Within HSE06 ΔSCF on r2SCAN geometries, the nearest metal to an H on metal at interstitial H (charge -1) in reduced-density amorphous InGaZnO4 (ρ = 5.24 g cm⁻³) (remark: not checked against measurements; a learned potential made the glass; without the cell's charged background, about 0.2 eV higher per unit of positive charge; most sites probably have a lower form) is found to have a Ga 2p BE shift vs. the defect-free film's Ga mean (average of 10 Ga sites) of -0.18 eV, a Ga 2p XPS binding-energy shift from the element's average in the defect-free film (lowest of 10 sites occupied by Ga) of -0.64 eV, a Ga 2p chemical shift with respect to the average Ga 2p binding energy in the defect-free film, highest of 10 sites where that atom is gallium of 0.14 eV, a mean core-level binding-energy shift ΔE_B of Ga 2p (5 sites bonded to 3 O and 1 H, zero at the Ga average of the defect-free film) of -0.13 eV and a mean core-level binding-energy shift ΔE_B of Ga 2p (5 sites bonded to 4 O and 1 H, zero at the Ga average of the defect-free film) of -0.23 eV.